HSE06 predicts that O vacancy decorated with 2 H atoms near the amorphous Al2O3/amorphous SiO2 interface (at a depth of 0.5 Å in amorphous SiO2 from interface 1) (remark: one site in one model; a metastable level; the passivant doesn't stay bonded at the defect; a nearby site is lower; a lower state of another sort isn't counted; this method missed its lab check) has a thermodynamic charge-state transition energy (+1/0) measured from the valence band top of amorphous Al2O3 of 0.90 eV.